Simulation summary

* Si at the (10-11)[1-210] symmetric tilt grain boundary in hcp Ru, substituting for Ru, 1.52 solute atoms per nm²: r2SCAN + Landauer transport (remark: this method missed its lab check on pure metals' clean boundaries; may not be converged) solute-induced increase in specific grain boundary resistance 0.172 fΩ m², specific resistance 0.456 fΩ m², R̄ 42.6 %, Landauer conductance per unit cross-sectional area 0.9331 ×10¹⁵ S/m²